DFT results

Crystal; Symmetry; Case; Method; Remark; Result
Al3Ni2; P-3m1, No. 164; iron replacing nickel (Fe_Ni), chemical potentials bounded by the elemental phases or spontaneous vacancy formation, competing compounds not considered; optB86b-vdW on r²SCAN geometries; not checked against measurements; "dissolution energy of Fe from bulk Fe (Ni-rich) 1.08 eV; dissolution energy of Fe from bulk Fe (Al-rich) -0.46 eV"
H_i defect in amorphous Sn-Zn oxide, cation ratio Sn:Zn = 1:1; -; mean of the values at the individual sites; DD-PBE0; "a learned potential made the glass; not checked against measurements"; energy below the CB edge at which the +1 and -1 charge states have equal formation energies (only the hydride counted for -1) -0.73 eV